At the DFT-r2SCAN level, the Mg<sub>3</sub>Sr/a-SiO<sub>2</sub> interface (remark: a learned potential made the glass) shows an effective work function of 2.88 eV and an electrode work function (WF) after interface cleavage of 2.55 eV.